Calculated properties

## CoSi2, (111)-oriented film, approximately 9 Å thick, with Cu on the outermost Si sites
DFT (PBEsol) results
mean nearest-neighbour (NN) spacing: 2.254 Å
distance between the outermost atomic planes: 7.492 Å
minimum distance d_min from a substitution site to any atom in the rest of the slab: 2.320 Å

## CaZn2Sb2(11-20) surface (P-3m1, No. 164), 8.7 Å thin film
DFT-LDA results
mean nearest-neighbour (NN) spacing: 2.713 Å
film thickness (nucleus to nucleus): 7.067 Å
shortest interatomic distance d_min: 2.597 Å

## Al6AsP2Sb3 (Cm), (010) surface, 18.6 Å film
DFT (PBEsol) results
mean nearest-neighbour (NN) spacing: 2.452 Å
film thickness (nucleus to nucleus): 17.68 Å
shortest interatomic distance d_min: 2.334 Å

## CoAuSi2 (Pmn21), (100) surface, 3.5 Å film
DFT (PBEsol) results
mean nearest-neighbour (NN) spacing: 2.224 Å
film thickness (nucleus to nucleus): 3.200 Å
shortest interatomic distance d_min: 2.139 Å

## ordered Ga0.4Al0.6As, (100)-oriented film, thickness ≈ 8 Å, indexed as {110} in the underlying cubic cell, P substituted for the outermost As
DFT (PBE) results
mean nearest-neighbour (NN) spacing: 2.394 Å
distance between the outermost atomic planes: 6.304 Å
minimum distance d_min from a substitution site to any atom in the rest of the slab: 2.366 Å

## Au3Ag (C2/m), (010) surface, 4.3 Å film
DFT (PBEsol) results
mean nearest-neighbour (NN) spacing: 2.793 Å
film thickness (nucleus to nucleus): 2.809 Å
shortest interatomic distance d_min: 2.762 Å

## MgHg2(101) surface (I4/mmm, No. 139), 10.5 Å thin film
DFT (PBEsol) results
mean nearest-neighbour (NN) spacing: 2.928 Å
film thickness (nucleus to nucleus): 9.182 Å
shortest interatomic distance d_min: 2.900 Å

## TiNbSi4 (Amm2), (010) surface, 5.3 Å film
DFT (PBEsol) results
mean nearest-neighbour (NN) spacing: 2.489 Å
film thickness (nucleus to nucleus): 3.803 Å
shortest interatomic distance d_min: 2.395 Å